Calculations on a regular N atom near the interface of nitrided SiO2 on the polar faces of 4H-SiC (1.0 Å into the 4H-SiC from interface 2, the C face, (000-1), of 4H-SiC against nitrided SiO2, total charge +1, reaction: H in a bond of the channel → H on the interface's N) with HISS + transition-state theory with a kT/h prefactor (remark: one path at one site in one model; the reactants have a lower arrangement; not checked against measurements) yield a base-10 logarithm of the zero-point-corrected forward rate in s⁻¹ at 125 °C of 7.9 and a base-10 logarithm of the zero-point-corrected forward rate in s⁻¹ at 400 °C of 10.2.
With r2SCAN+rVV10, we obtain for a single Co adatom on one layer of pseudomorphic Cu on Pt(111) (remark: not checked against measurements; it's partly embedded in the top layer; the added element's arrangement is assumed) an activation energy for adatom hopping along the easiest direction of 0.079 eV and a surface exchange barrier of 0.133 eV.
Calculations on trigonal SnS2 (space group #164) (1T, (0001)[1-100] shear deformation, relaxed-stress conditions for all other components) with optB88-vdW (remark: the same calculation in r2SCAN+rVV10 missed its lab check; the indices depend on the axes' setting, which may be turned 180° about c from the usual one) yield an ideal shear strength τ_max (first peak of true stress vs. strain) of 0.42 GPa.
Calculations on H2* on F-precovered Rh(111), 11.9 F nm⁻² (supercell area of 1.01 nm²) with rev-vdW-DF2 yield a shortest H–Rh bond length between adsorbate and surface of 1.79 Å and an intra-adsorbate H–H bond length of 0.84 Å.
With r2SCAN-D4//ωB97X-D3(BJ), we obtain for the PF3⁺ + Cr(CO)4 + 2e⁻ fragmentation channel of gas-phase Cr(CO)4(PF3) under electron impact (remark: not checked against measurements) a thermochemical threshold at 0 K of 12.67 eV.
Calculations on S on N's site next to a vacancy of N in wurtzite GaN (space group P63mc) (net spin 0 μB at charge +2 and 1 μB at charge +1) with HISS (remark: the pair isn't bound at some charges; such barriers missed their lab check, and real ones can be far lower) yield an electron capture barrier from Marcus theory (initial charge state +2) of 0.04 eV, a classical hole-capture energy barrier from the crossing of the configuration-coordinate curves, initial charge +1 of 1.43 eV and a ΔEb for h⁺ capture (Marcus), initial charge state +1 of 1.26 eV.
Calculations on the reaction Sb(CH3)3(g) → Sb(CH3)2* + CH3* (dissociative adsorption; Sb(CH3)2 goes to the P atom and CH3 to the In atom) at two top atoms that face each other across a trough (bare In and bare P) on clean InP(110) slab (cell area 1.47 nm²) with transition-state theory on rev-vdW-DF2//r2SCAN+rVV10 (remark: r2SCAN+rVV10 missed its lab check on barriers) yield a log10 surface reaction rate constant (s⁻¹, from the adsorbed state, 400 °C) of 4.8, a log10 surface reaction rate constant (s⁻¹, from the adsorbed state, 550 °C) of 6.2 and a log10 surface reaction rate constant (s⁻¹, from the adsorbed state, 700 °C) of 7.2.
With G0W0@ωB97X-D3(BJ)//ωB97X-D3(BJ), we obtain for gaseous Zn(acac) (name: (acetylacetonato)zinc) (remark: not checked against measurements) a BE of occupied level 25 (levels counted from the highest, degeneracies grouped) of 31.5 eV.
With r2SCAN+rVV10, we obtain for a bilayer of GaSe-type GaInSe2 (Se-Ga-In-Se from the bottom) on GaSe-type GaInSe2 (Se-In-Ga-Se from the bottom) midway between AbbA BaaB and AbbA CbbC stacking (site order: bottom to top, uppercase = anion) (remark: not checked against measurements) a stacking energy relative to AbbA BaaB of 16.06 meV per unit cell and a d_int (distance between the layers' facing atomic planes) of 3.364 Å.
With HSE06 hybrid DFT, we obtain for an O monovacancy adjacent to Zn replacing Sn in rutile SnO2 (lowest-energy configuration for each charge state) (remark: not checked against measurements) a ΔE^f (q = 0, hydrostatic, ΔV/V0 = -1.5%) of 13 meV, a ΔE^f (q = 0, hydrostatic, ΔV/V0 = +1.5%) of -30 meV, a formation energy at -2% (001) biaxial strain relative to the unstrained crystal, q = 0 of -12 meV, a formation energy at +2% (001) biaxial strain relative to the unstrained crystal, q = 0 of -102 meV, a change in defect formation energy at -1% strain under uniaxial stress along [100] for charge state 0, most favorable orientation of 0 meV and a change in defect formation energy at +1% strain under uniaxial stress along [100] for charge state 0, most favorable orientation of -6 meV.
Calculations on a Zn atom (bonded to 4 O; 2.52 Å from the defect) at an O vacancy holding two H (charge +2; as one H on metal and a hydroxyl; the missing O was bonded to 2 In and 2 Zn; nearest metals Zn at 1.9 Å, In at 2.2 Å, In at 2.5 Å, Zn at 2.6 Å and Ga at 3.3 Å) in amorphous In-Ga-Zn oxide (In:Ga:Zn = 1:1:2) with r2SCAN meta-GGA (remark: not checked against measurements; a learned potential made the glass; without the cell's charged background, about 0.2 eV higher per unit of positive charge; with the core hole its sign may differ) yield an initial-state Zn 1s core-level binding energy shift relative to the Zn average in the defect-free film of 0.19 eV and a defect-induced initial-state shift in the Zn 1s binding energy of the same atom of 0.53 eV.
With harmonic transition-state theory on optB88-vdW//rev-vdW-DF2, we obtain for AlH(CH3)2* → AlH(CH3)* + CH3* over Al3Sc(111) terminated by Al and Sc, Br precoverage 8.6 nm⁻² (supercell area of 1.16 nm²) (remark: the same calculation in rev-vdW-DF2 missed its lab check on clean surfaces' barriers; no saddle, and the path may rise further) a log10(k1/s⁻¹), forward step, T = 200 °C of -3.8, a log10(k1/s⁻¹), forward step, T = 300 °C of -0.5, a log10(k1/s⁻¹), forward step, T = 400 °C of 1.8 and a log10(reaction probability per collision from the gas) at 300 °C, site blocking by the layer ignored of -11.2.
With HSE06 hybrid DFT, we obtain for Sb replacing La in A-La2O3 (overall spin moment 1 μB when the defect charge is +1, 0 μB when it is 0) (remark: one charge is never the lowest (negative U); the host also self-traps holes; such energies were too low in their lab check) a vertical optical emission energy, defect to valence band, charge 0 before capture of 0.69 eV and a vertical photoionisation energy for hole release from charge state +1 of 3.06 eV.
Calculations on phosphorus-doped TiO2 (anatase) with titanium vacancies (Ti sites per 16 f.u.: 4 substituted, 1 empty) (energetically preferred among sampled configurations, mechanically free, P1 structure) with r2SCAN+rVV10 (remark: not checked against measurements) yield a shortest cell length of 3.746 Å, an intermediate unit-cell length of 3.995 Å, a longest unit-cell edge of 9.599 Å, a volume per f.u. of 35.91 Å^3 and a maximum displacement d_max from ideal sites of 1.25 Å.
Calculations on the reaction Zn(PEt3)* + 2 Cl* → Zn vacancy + ZnCl2(PEt3)(g) at a top Zn atom (originally bonded to 4 Cl) on δ-ZnCl2 cut to expose its (100) plane (1.82 nm² supercell) with rev-vdW-DF2//r2SCAN+rVV10 (remark: not checked against measurements) yield an energy change on desorption of the etch product of 2.30 eV.
Calculations on the band of the antisymmetric C-H stretch of CH2 bonded to two C (mixed with the C-H stretch of CH bonded to two C and Ir; 3 modes per cell) at the reacting site after the step O-H* + Ir(EtCp)(cod) → O-Ir(cod)* + EtCpH (cod = 1,5-cyclooctadiene) on α-cristobalite SiO2(101) with 4.9 single silanols per nm² (1.6 nm² cell) with DFT (PBEsol) (remark: not checked against measurements; another conformer than in r2SCAN+rVV10; the product may have lower forms) yield an integrated IR absorption intensity per cell, polarised along the surface normal of 11 km/mol.
With DD-r2SCAN, we obtain for Ga replacing Al adjacent to F replacing O in theta-Al2O3 (lowest-energy configuration for each charge state) (remark: the pair may not be bound; not checked against measurements) a charge-state +1 relaxation volume, Fermi level pinned to the valence band edge of 3.5 Å^3, a ΔV_rel (q = +1, EF = EC) of 10.7 Å^3, a linear strain dependence of the formation energy under in-plane biaxial tension on (001), defect charge +1, Fermi level pinned at the valence band edge of -72 meV/% and a formation energy change per unit tensile strain under [100] uniaxial stress, q = +1, EF at the valence band maximum of -11 meV/%.
Calculations on the reaction Ge-Se + HF → Ge-F + H-Se of one molecule with one Ge-Se bond in amorphous GeSe2 (at one 2.44 Å bond picked for a low transition state, with the attacked Ge bonded to 2 Se, and the leaving Se to 2 Ge at an angle of 94° to the bond, at the transition state) with r2SCAN+rVV10 (remark: a learned potential made the glass; the attacked bond doesn't fully break) yield a Bader effective charge of the Ge being attacked of 0.93 e, a net Bader charge on the departing Se of -0.41 e, a q_Bader(F of the molecule) of -0.73 e and a transferred-H Bader charge of 0.34 e.
With LAK with a full core hole on r2SCAN geometries, we obtain for an O atom (of a hydroxyl; neighbours Ga at 1.92 Å (which has 4 O), Zn at 2.17 Å (4 O), In at 2.19 Å (6 O); H at 0.989 Å; 0.99 Å from the defect) at interstitial H (charge +1; as a hydroxyl; nearest metals Ga at 2.4 Å, Zn at 2.6 Å, Ga at 2.6 Å, In at 2.7 Å and In at 2.7 Å) in a-InGaZnO4 (cooling rate 270 K/ps) (1 eV smearing, energy calibration from the experimental ZnO peak position) (remark: such values missed their lab check; a learned potential made the glass) an oxygen K-edge photoabsorption onset (defined by σ reaching 0.25 Mb) of 534.04 eV, an O K-edge XAS intensity-weighted average energy (IWAE, 528–548 eV) of 539.94 eV, a position of the 1st of 4 absorption peaks at the O K edge of 535.7 eV, an E_peak (O K-edge XAS, 2nd of 4 peaks) of 537.3 eV, an energy position of peak 3 of 4 in the O K-edge absorption spectrum of 538.8 eV and an O K-edge XAS peak position (4th of 4 peaks) of 540.0 eV.
Calculations on Si replacing Hf adjacent to Si replacing Hf in ordered Hf0.5Zr0.5O2 (space group #7) (polar orthorhombic phase, Hf and Zr in alternate (001) planes, charge +1, spin 1/2, about C1 symmetry, nucleus: Si with 4 O at 1.64 to 1.67 Å, part of the defect, 2.88 Å from the atom with the most spin) with PBEsol on HSE06 geometries (remark: a lower, rearranged state exists) yield a Voronoi spin population of the atom of -0.002 electrons.
Calculations on an I atom (bonded to Ti, and to 3 Ir of the surface; one of 2 alike) of intact adsorbed TiI4 on (2×2) phase of fcc-site O on Ir(111) at 1/4 ML coverage (adsorbate coverage of 0.98 per nm²) with r2SCAN ΔSCF on r2SCAN+rVV10 geometries (remark: its lab check passed, but had no case like this; at best metastable, as a reacted form is lower; a bond of the surface opens) yield an I 3d5/2 binding energy (referenced to the Fermi level, calibrated to one measured line) of 619.71 eV.
With LAK on r2SCAN geometries, we obtain for a metal with a share of the trapped electrons at an O vacancy holding one H (charge -1; with two electrons trapped on metals) in amorphous In-Zn mixed oxide with a molar In-to-Zn ratio of 1:1 (remark: such values missed their lab check, which had only other elements; a learned potential made the glass; most sites may ionize in a larger cell; some sites aren't minima in HSE06; most sites are probably less stable than at charge +1) an absolute value of C_Q(¹¹⁵In), averaged over 20 In-occupied sites of 273 MHz, a min. absolute ¹¹⁵In QCC (C_Q, 20 In sites) of 56 MHz, a maximum magnitude of the ¹¹⁵In quadrupolar coupling constant C_Q over 20 In sites of 533 MHz, a spread (1 s.d.) in the absolute value of the nuclear quadrupole coupling constant C_Q of ¹¹⁵In among 20 sites where the atom is indium of 121 MHz, a mean absolute nuclear quadrupole coupling constant C_Q of indium-115 across the 10 sites with 4 bonded oxygen neighbours of 268 MHz and a mean absolute nuclear quadrupole coupling constant C_Q of indium-115 across the 4 sites with 5 bonded oxygen neighbours of 175 MHz.
Calculations on an individual platinum atom adsorbed on Si(111) whose outermost atoms are each terminated by one fluorine atom with rev-vdW-DF2 (remark: the same calculation in r2SCAN+rVV10 missed its lab check on barriers; the adatom is metastable, as it's lower once it enters or rearranges the surface; it lies within the top layers, so is no ordinary adatom; the saddle lies beneath the surface; an idealized termination) yield an activation energy for adatom hopping along the easiest direction of 0.420 eV.
With r2SCAN with half a core hole, we obtain for an O atom (neighbours Zn at 1.98 Å (which has 4 O), In at 2.20 Å (6 O), In at 2.26 Å (5 O), Zn at 2.27 Å (5 O)) in amorphous In-Zn mixed oxide with a molar In-to-Zn ratio of 2:1 (defect-free, melt-quenched sample 4, broadened by 1 eV, energy scale aligned to the experimental peak of ZnO) (remark: not checked against measurements; a learned potential made the glass) an O K-edge absorption cross section at the 1st of 3 peaks of 1.31 Mb, an O K-edge XAS peak cross-section (peak 2 of 3) of 1.08 Mb and a σ_abs at the 3rd of 3 O K-edge peaks of 0.40 Mb.
With r2SCAN meta-GGA, we obtain for a Ga atom (bonded to 4 O; 3.47 Å from the defect) at an O vacancy (charge 0; the missing O was bonded to 3 Ga; nearest metals Ga at 1.5 Å, Ga at 1.7 Å, Ga at 2.5 Å, Ga at 3.3 Å and Ga at 3.5 Å) in a-InGaZnO (In:Ga:Zn = 1:4:1) (remark: not checked against measurements; a learned potential made the glass; with the core hole its sign may differ) an initial-state Ga 1s core-level binding energy shift relative to the Ga average in the defect-free film of 0.24 eV and a defect-induced initial-state shift in the Ga 1s binding energy of the same atom of 0.06 eV.
Calculations on an N atom (in H6NSi3; bonded to 3 Si) of reacted trisilylamine (split into H6NSi3 (on N and Si) and 3 × H (on Si)) on clean β-Si3N4(0001) surface (adsorbate coverage of 0.67 per nm²) with r2SCAN ΔSCF on r2SCAN+rVV10 geometries (remark: its lab check passed, but had no case like this; the surface is metastable, as it has a lower form; other products may be lower) yield a N 1s binding energy (referenced to the vacuum level of the adsorbate-free surface, calibrated to one measured line) of 404.09 eV, a XPS chemical shift of N 1s from the substrate component of 1.45 eV, a N 1s initial-state shift vs. the substrate line of 1.31 eV and a final-state component of the N 1s CLS (referenced to the substrate line) of 0.14 eV.
Calculations on V_Si near the SiO2/Si0.75Ge0.25(110) interface (Si0.75Ge0.25 pseudomorphic to Si) (at a depth of 4.7 Å in the Si0.75Ge0.25 from interface 1, with 1 Ge + 3 Si as nearest neighbors) with HISS (remark: one site in one model; one charge is only metastable; the same calculation in HSE06 missed its lab check) yield a thermodynamic charge transition level ε(-1/-2) referenced to the Si0.75Ge0.25 valence band maximum of 1.20 eV.
Calculations on an O atom (bonded to 4 Zn; 3.60 Å from the defect) at interstitial H (charge +1; as a hydroxyl; nearest metals Zn at 2.3 Å, Zn at 2.4 Å, Ga at 2.5 Å, Zn at 2.5 Å and Zn at 2.5 Å) in amorphous Ga-Zn mixed oxide with a molar Ga-to-Zn ratio of 1:2 with r2SCAN meta-GGA (remark: such values missed their lab check; a learned potential made the glass) yield a C_Q(¹⁷O) of 1.40 MHz and a quadrupolar asymmetry parameter ηQ of 0.69.
With HSE06-D3(BJ)//r2SCAN+rVV10, we obtain for the ligand transfer F* + HCl → Cl* + HF, which hands Cl to a top Sn atom (originally bonded to 6 F) on SnF4(001) (1.65 nm² supercell) (remark: not checked against measurements) a reactant adsorption energy before reaction (negative means binding) of -0.21 eV and a ΔE (separated reactants → separated products) of -0.43 eV.
With r2SCAN meta-GGA, we obtain for an In atom (bonded to 5 O; to 6 O without the defect; 2.59 Å from the defect) at an O vacancy holding one H (charge +1; as H on metal; the missing O was bonded to 3 In and 1 Zn; nearest metals In at 2.0 Å, In at 2.1 Å, Zn at 2.5 Å, In at 2.6 Å and Zn at 3.2 Å) in a-InGaZnO (In:Ga:Zn = 2:1:3) (remark: such values missed their lab check, which had only other elements; a learned potential made the glass) a ¹¹⁵In NQCC (C_Q) of -266 MHz and a quadrupolar asymmetry parameter ηQ of 0.21.
With HSE06 hybrid DFT, we obtain for a near-interface Ge dangling bond with three O back-bonds at GeO2/Ge(110) (2.0 Å into the a-GeO2 from interface 2) (remark: one site in one model) a total spin magnetization in charge state +1 of 0.00 Bohr magnetons, a nearest-neighbor distance of the Ge atom, to O, charge state +1 of 1.696 Å and an atomic charge of Ge in the intrinsic atomic orbital basis, charge state +1 of 1.62 e.
With r2SCAN+rVV10, we obtain for the reaction SiH2(g) + Cl* → SiH2Cl* (insertion in a surface bond) at a surface Sn atom next to Ge on Cl-covered Ge(001)-2×1 (2.56 nm² cell) a zero-point energy correction to the activation energy from the adsorbed state of 0.00 eV.